| compound | space group | case | theory | remark | ⁹¹Zr isotropic hyperfine coupling constant [MHz] |
|---|---|---|---|---|---|
| HZO | Pc | Al incorporated on the Hf sublattice next to Y incorporated on the Hf sublattice (AlHf–YHf), polar orthorhombic phase, Hf and Zr in alternate (001) planes, charge -1, spin 1/2, about C1 symmetry, nucleus: Zr with 7 O at 2.06 to 2.33 Å, 3.62 Å from the atom with the most spin | DD-PBE0 on HSE06 geometries | this charge is never the stable one; the isotropic part is numerically unsure by about 3 MHz; the isotropic part lacks core polarization | 2.28 |
| monoclinic zirconia | P2_1/c | Ga incorporated on the Zr sublattice next to a F interstitial defect (Ga_Zr–F_i), charge -1, spin 1/2, about C1 symmetry, nucleus: Zr with 8 O at 2.05 to 2.36 Å, 2.22 Å from the atom with the most spin | r2SCAN on HSE06 geometries | this charge is never the stable one; the isotropic part is numerically unsure by about 3 MHz; the isotropic part lacks core polarization; in a test radical the isotropic part was over 25% off the all-electron value | 12.3 |